- TiNiSi in P4/nmm, (100) surface, 3.6 Å film: MACE-MPA-0 (machine-learned potential) surface energy 2.24 J m-2
- Fe2PtPd(110) in Pmmm, film thickness 4.3 Å: vdW-DF (remark: doubtful: it includes the strain energy of another functional's geometry) surface energy 1.57 J m-2
- CoPtNi(100) in P4/nmm, film thickness 5.3 Å: SevenNet-0 (machine-learned potential) surface energy 1.63 J m-2
- LiNbO2 in P63/mmc, (11-20) surface, 5.8 Å film: PET-OMat-S (machine-learned potential) surface energy 1.86 J m-2